Calculated properties

| Formula | System | Method | Remark | Binding energy per atom relative to isolated adatoms (positive = bound) [eV] | Binding energy of one atom to the rest of the adsorbed cluster, relative to an isolated adatom (positive if bound) [eV] |
|---|---|---|---|---|---|
| clean distorted cubic TaN(100) surface with an adsorbed Co_4 cluster | lowest form found, unreacted with the surface | RPBE | the same calculation in r2SCAN+rVV10 missed its lab check; the intact adatom is only metastable; a soft, vacancy-free slab, unlike the real crystal; the flat form isn't level | 0.60 | 0.96 |